DFT-PBEsol gives the band of the bend of OH bonded to Si (mixed with the Si-O stretch of OH bonded to Si; one mode per cell) at the reacting site after the step O-H* + O-SiCl3* → (O)2SiCl2* + HCl (earlier: SiCl4 binds at O-H and loses Cl as HCl) on SiO$_{2}$ (amorphous, surface OH: 4.1 nm⁻²) (cell area 1.5 nm²) (remark: not checked against measurements; one small patch, and a learned potential made the glass; the product may have lower forms) an IR intensity per cell with the field normal to the surface of 1.1 km/mol. DFT-PBEsol predicts that the band of the Ge-Si stretch of SiH2 bonded to Cl and Ge (mixed with the motion of the slab's own bonds; one mode per cell) at the reacting site before the step SiH2Cl* → SiH* + HCl(g) (at two bonded surface atoms (Ge-SiH2Cl and Ge-H)) on Si(110) with adsorbed H covering the rest of the surface (cell area 1.3 nm²) (remark: not checked against measurements; less sure, as it couples to atoms that were held; rough, from few k-points) has an in-plane IR intensity per cell (x + y) of 1.3 km/mol.